DFT results

PBE+D3 predicts that In2PBr in Pmn21 (remark: doubtful: it includes the strain energy of another functional's geometry) has a ΔEf of -0.32 eV/atom.
GGA-PBE predicts that tetragonal Bi4O4TeS in P4/mmm, No. 123 (superlattice with 1/1 periodicity) has an electronic density of states near the Fermi level (within about 0.4 eV) of 0.049 states/eV per atom.